Computed values

- HfSc₅Au₈ [Cmmm]: GGA-PBEsol alloy formation enthalpy from the I4/mmm parent compounds Sc₃Au₄ and Hf₃Au₄ 21.79 meV atom⁻¹